First-principles data

Crystal, Symmetry, System, Functional, Debye temperature Θ_D from the average sound velocity [K]
B2 PuS, -, -, DFT (PBEsol), 257.7
Mg2Hg2ZnSe5, Imm2, on the lattice of Mg2Cd2ZnSe5, DFT (PBEsol), 186.7